DFT results

In impurity at the Σ5 (210)[001] symmetric tilt grain boundary in face-centered cubic Rh, area per solute atom of 0.81 nm²; DFT-PBEsol (remark: the same calculation in r2SCAN missed its lab check); segregation energy at the preferred site with respect to the substitutional position in bulk Rh (negative = exothermic) -0.84 eV